DFT results

Formula; Symmetry; Case; Functional; Remark; Result
Co1 Fe3 Mn1 Ni3; Pmm2; (2+2) SL; LDA; doubtful: it includes the strain energy of another functional's geometry; ΔEf 0.13 eV atom⁻¹
Se1 Te2 Y2; -; 2D sheet; revPBE+D3(BJ)-ATM; -; calculated smallest direct gap 1.472 eV
BaSrZr2O6; P4/mmm; -; PBEsol; doubtful; volume per atom 14.3 A^3/atom
ordered Mo0.5W0.5GeSi; Cmmm; (1+1) SL; PET-OMat-S (machine-learned potential); -; θD from the mean sound velocity 523.2 K